Computed values

gas-phase dissociation Ru(EtCp)Et(CO)2⁺ → Ru(EtCp)Et(CO)⁺ + CO / ωB97M-V//ωB97X-D3(BJ) (remark: not checked against measurements) / D(0 K): 0.82 eV
gas-phase dissociation tBu-dad⁻ → (CH3)3CNCHCHNC(CH2)(CH3)2 + H⁻, parent molecule: 1,4-di-tert-butyl-1,4-diazabutadiene / ωB97M-V//ωB97X-D3(BJ) (remark: not checked against measurements) / D(0 K): 3.75 eV
gas-phase unimolecular decomposition of the CHF$_{2}$I cation to CHFI + F⁺ / ωB97M-V//ωB97X-D3(BJ) (remark: not checked against measurements) / D(0 K): 12.59 eV
the gas-phase dissociation ZrCpCl2⁻ → ZrCl2 + Cp⁻ / ωB97M-V//ωB97X-D3(BJ) (remark: not checked against measurements; a ground state's spin is unsure) / D(0 K): 3.94 eV
gas-phase dissociation AlMe(hfac)⁺ → AlMe + hfac⁺ (rearranged), hfac: hexafluoroacetylacetonato / ωB97M-V//ωB97X-D3(BJ) (remark: not checked against measurements) / D(0 K): 8.27 eV
gas-phase dissociation AlMe2(OPh)⁺ → AlMe2 + OPh⁺ / ωB97M-V//ωB97X-D3(BJ) (remark: not checked against measurements) / D(0 K): 5.22 eV
gas-phase dissociation Al(iPr)3⁻ → Al(iPr)2⁻ + iPr / ωB97M-V//ωB97X-D3(BJ) (remark: not checked against measurements) / D(0 K): 2.10 eV
gas-phase dissociation Mo(EtCp)2H2⁻ → Mo(EtCp)H2⁻ + EtCp / ωB97M-V//ωB97X-D3(BJ) (remark: not checked against measurements; the double hybrid and the other functionals disagree; a ground state's spin is unsure; the ion is at best metastable) / D(0 K): 3.34 eV
gas-phase SiH$_{3}$ elimination from Y(SiH$_{3}$)Cl$_{2}$⁻ yielding YCl$_{2}$⁻ / ωB97M-V//ωB97X-D3(BJ) (remark: not checked against measurements) / D(0 K): 2.44 eV
gas-phase dissociation AlMe(CF3)⁻ → Al(CF3) + CH3⁻ / ωB97M-V//ωB97X-D3(BJ) (remark: not checked against measurements) / D(0 K): 3.45 eV
gas-phase dissociation InH3(OH2)⁺ (in loosely held pieces) → InH3 + H2O⁺ / ωB97M-V//ωB97X-D3(BJ) (remark: not checked against measurements) / D(0 K): 4.05 eV
gas-phase unimolecular decomposition of the PFCl cation to PCl + F⁺ / ωB97M-V//ωB97X-D3(BJ) (remark: not checked against measurements) / D(0 K): 13.77 eV